First-principles data

Crystal & Space group & Case & Method & Remark & Result & expt. \\
\hline
cadmium diarsenide & Pna2_1 & - & EV93 & - & calculated bandgap energy 1.24 eV & CdAs2 (I4122): band gap 1.0 eV (approximate value, crystalline) \\
As1 O6 Pb1 Pt1 & P312 & - & r2SCAN+rVV10 & - & D(E) averaged from about 0.2 eV below to about 0.2 eV above EF 0.350 states/eV per atom & - \\
O10 Ta3 V1 & P1 & - & DFT (r2SCAN) & doubtful & electron band mass 4.63 mₑ & - \\
Ag1 Lu1 Se3 Sr1 & Cmcm & - & DFT (r2SCAN) & - & mean atomic volume 25.1 A^3/atom & - \\
Pd2 Ta1 V2 & Fmmm & - & PET-MAD-S 1.6 (machine-learned potential) & - & ω_max(Γ) of the simulation cell 253.6 cm⁻¹; excess enthalpy over a mechanical mixture of I4/mmm Ta3Pd2 and I4/mmm V3Pd2 53.99 meV/atom & - \\
Bi1 Li1 Te2 & R-3m & - & PET-OMAD-S (machine-learned potential) & - & elastic stiffness constant C44 19.21 GPa; Poisson's ratio (Hill) 0.263; polycrystalline longitudinal elastic wave velocity vl 2.794 km s⁻¹; isotropic aggregate VS 1.584 km s⁻¹; Debye temperature (elastic) 171.8 K & - \\
zinc-blende GaSb & F-43m & +2.4% biaxial strain in the (111) plane & LAK & - & energy difference ΔE with respect to the unstrained lattice 12.24 meV/atom; average in-plane normal stress (+ tensile, − compressive) 2.470 GPa & - \\
Al6 As2 P1 Sb3 & P3m1 & - & DFT (r2SCAN) & without LO-TO splitting & highest phonon wavenumber at q = 0 (without LO–TO splitting) 432 cm⁻¹ & - \\
In1 Lu1 O1 Se2 & P4/nmm & - & hybrid DFT (HSE06) & - & mean atomic volume 20.7 A^3/atom & - \\
SrIrZn2 & R3m & -1.5% biaxial strain in the (0001) plane & DFT (PBEsol) & - & mean atomic volume 21.1 A^3/atom & - \\
Br5 Ca1 Cl1 Mn1 & P1 & - & DFT (r2SCAN) & doubtful: it includes the strain energy of another functional's geometry & formation energy per atom -1.49 eV per atom & - \\
Br1 H1 Se1 Tl2 & P2_1/m & - & hybrid DFT (HSE06) & - & calculated minimum direct band gap 2.313 eV & - \\
TiO2 & C2/m & - & DFT (PBEsol) & - & one-third of the trace of the high-frequency dielectric tensor 6.172; static refractive index n(0) averaged over directions 2.484 & TiO2 (anatase, I41/amd): refractive index 2.6 (at 589 nm, natural mineral); TiO2 (rutile, P42/mnm): electronic permittivity 7.37 (weighted mean over directions) \\
Al4TeSeS2 & R3m & at 4 GPa & r2SCAN+rVV10+SOC & - & mean atomic volume 22.6 A^3/atom & - \\
Mg1 Sn1 Te2 & R-3m & - & WC & - & mean atomic volume 29.2 A^3/atom & - \\
Ag1 Hf1 Ti1 & P4/nmm & - & optB88-vdW & doubtful: it includes the strain energy of another functional's geometry & formation energy per atom -0.09 eV per atom & - \\
AlSiTe3 & C2/m & +0.5% biaxial strain in the (001) plane & GW (G0W0@HSE06) & - & calculated minimum direct band gap 2.040 eV & - \\
Ge2 Nb1 O8 Y1 & I-4m2 & - & PET-OMat-S (machine-learned potential) & - & arithmetic mean of the Voigt and Reuss shear moduli 73.58 GPa; VRH Young's modulus 193.2 GPa; elastic stiffness constant C11 300.5 GPa; elastic stiffness constant C12 60.24 GPa; elastic stiffness constant C13 115.2 GPa; elastic stiffness constant C33 401.9 GPa & - \\
V2WMo & Fm-3m & at 6 GPa & DFT (r2SCAN) & without LO-TO splitting & highest phonon wavenumber at q = 0 (without LO–TO splitting) 305 cm⁻¹ & - \\
Al3 As1 In1 P1 Sb2 & Cm & - & hybrid DFT (HSE06) & - & calculated bandgap energy 1.12 eV & - \\
As1 In5 P4 & I-4m2 & - & DFT (LDA) & - & electron band mass 0.02 mₑ & - \\
Ga1 P1 Ta1 & P4/nmm & - & hybrid DFT (HSE06) & - & mean atomic volume 15.8 A^3/atom & - \\
Cu2 Mg1 O4 & Pmna & - & PBEsol+U & - & mean atomic volume 10.2 A^3/atom & - \\
Ge1 Ni1 Pd1 & P4/nmm & biaxial ε∥ = +0.75%, (110) plane & MGGAC & - & D(E) averaged from about 0.2 eV below to about 0.2 eV above EF 0.168 states/eV per atom & - \\